{"formula": "[Ge(HPO₄)(OH)₃]⁻ anion in water", "case": "tetrahedral, singlet, ligand bound by 1 phosphoryl O, protonated at phosphoryl O; ligand, in any protonation state: phosphate", "xc": "B3LYP-D4/C-PCM with no outer waters", "bond length from Ge to the ligand's phosphoryl O [Å]": 1.788, "shortest germanium–hydroxide bond length [Å]": 1.764, "longest Ge–OH bond [Å]": 1.773}